Computed values

Crystal	Space group	System	Functional	Remark	Formation energy [eV per atom]
In5SnAsP2Te	#1	-	PBEsol	-	-0.13
Ir2Co5	#166	-	PET-OMat-S (machine-learned potential)	-	0.07
BeHg2Te2Se	#8	-	PET-MAD-S 1.6 (machine-learned potential)	-	-0.25
Ti5Mo4Al	#123	-	PBEsol	-	-0.16
Sc2Y2GaSb5	#166	-	PET-OMAD-S (machine-learned potential)	-	-0.78
Li2Se2AsPS2	#6	-	WC	doubtful: it includes the strain energy of another functional's geometry	-0.69
LaYAgAl	P4mm	-	SCAN	doubtful: it includes the strain energy of another functional's geometry	-0.40
Zn2PtO4	#74	Imma configuration, 62% heteroatomic pairs	r2SCAN	-	-0.82
Ca8Pt	Fm-3m	-	PET-OMat-S (machine-learned potential)	-	-0.26
PtS2F2	C2/m	-	rev-vdW-DF2	-	-0.43
Ta2IrAl5	#12	-	r2SCAN+D3(BJ)-ATM	-	-0.31
RhCu2Al4	#12	-	PET-OMat-S (machine-learned potential)	-	-0.30